{"compound": "orthorhombic Mo3TiC4", "space_group": "Cmmm", "method": "optB86b-vdW", "volume per atom [Å³/atom]": 10}
{"compound": "rhombohedral CaHg2Zn2Te5", "space_group": "R3m", "method": "DFT (PBEsol)", "volume per atom [Å³/atom]": 33}
{"compound": "tetragonal Cu2SnGeP4", "space_group": "I-4", "method": "SOGGA11", "volume per atom [Å³/atom]": 20}
{"compound": "tetragonal RhGe2", "space_group": "I4/mcm", "method": "DFT (PBEsol)", "volume per atom [Å³/atom]": 15}
{"compound": "orthorhombic LaRu2B2", "space_group": "Fddd", "method": "HSE06 hybrid DFT", "volume per atom [Å³/atom]": 15}
{"compound": "MnFe2ZnN", "space_group": "P4/mmm", "method": "MACE-MPA-0 (machine-learned potential)", "volume per atom [Å³/atom]": 11}
{"compound": "hexagonal CaPtBi2", "space_group": "P-6m2", "method": "BEEF-vdW", "volume per atom [Å³/atom]": 30}
{"compound": "cubic LuPdCuSn", "space_group": "F-43m", "method": "HSE12s", "volume per atom [Å³/atom]": 18}